orthorhombic VNbTi2O8 [Pmmm, No. 47] was studied in DFT (PBE) (remark: doubtful: it includes the strain energy of another functional's geometry), where its E_f equals -2.74 eV per atom.
double perovskite Ba2ScNbO6 [Fm-3m] was studied in DFT (PBEsol), where its E_f equals -3.24 eV per atom.
Within MS2, cubic NbKCl6 [F-43m, No. 216] (remark: doubtful: it includes the strain energy of another functional's geometry) is found to have an E_f of -1.59 eV per atom.
Within LAK, monoclinic MoTiSnSe6 [Cm, No. 8] (remark: doubtful: it includes the strain energy of another functional's geometry) is found to have an E_f of -0.55 eV per atom.
rhombohedral SnHfZn2O6 [R3, No. 146] was studied in DFT (r2SCAN), where its E_f equals -2.30 eV per atom.
rhombohedral ZnCuO2 [R3m, No. 160] was studied in DFT (r2SCAN), where its E_f equals -1.05 eV per atom.
Within PBE+D3(BJ), monoclinic ordered MoSSe0.25Te0.75 [Pm, No. 6] is found to have an E_f of -0.67 eV per atom.
rhombohedral NiZrSi4 [R-3m, No. 166] was studied in DFT (PBE) (remark: doubtful: it includes the strain energy of another functional's geometry), where its E_f equals -0.41 eV per atom.
tetragonal Y2CaGe2 [P4/mbm, No. 127] was studied in PET-OMat-S (machine-learned potential), where its E_f equals -0.75 eV per atom.
tetragonal Sn3PbBa2O9 [P4/mmm, No. 123] was studied in DFT-LDA (remark: doubtful: it includes the strain energy of another functional's geometry), where its E_f equals -2.30 eV per atom.
trigonal ZnMgAsF [P3m1, No. 156] was studied in SevenNet-0 (machine-learned potential), where its E_f equals -1.10 eV per atom.
Within DFT-LDA, WRuIr2O8 [Cmmm] (remark: doubtful: it includes the strain energy of another functional's geometry) is found to have an E_f of -1.53 eV per atom.
hexagonal ordered WS1.5Se0.5 [P-6m2, No. 187] (ordered P-6m2 structure with 15% unlike-atom pairs) was studied in SevenNet-0 (machine-learned potential) (remark: doubtful: it includes the strain energy of another functional's geometry), where its E_f equals -0.80 eV per atom.
Within DFT (PBEsol), rhombohedral TiCrCAs [R3m, No. 160] is found to have an E_f of -0.51 eV per atom.
Within MACE-MPA-0 (machine-learned potential), monoclinic NbSnTiS6 [Cm, No. 8] (remark: doubtful: it includes the strain energy of another functional's geometry) is found to have an E_f of -0.82 eV per atom.
Within PET-OMat-S (machine-learned potential), trigonal ordered Zn0.5Hg0.5S [P3m1, No. 156] is found to have an E_f of -0.43 eV per atom.